Calculated properties

AgCuF6 (space group P312) by mTASK => directionally averaged hole effective mass (harmonic mean) 1.555 m_e, maximum spin magnetic moment on a single atom 1.007 μ_B